DFT results

When a nickel-for-lanthanum substitution in hexagonal La2O3 (charge -1, spin 1, about C3v symmetry, nucleus: La with 7 O at 2.37 to 2.86 Å, 3.94 Å from the atom with the most spin, mean of 6 alike) is calculated with r²SCAN on HSE06 geometries (remark: hardly checked against measurements for such a metal; the isotropic part lacks core polarization), the A_iso(¹³⁹La) is 3.60 MHz and the ¹³⁹La dipolar hyperfine term A_dip (A∥ = A_iso + 2A_dip) is 0.58 MHz.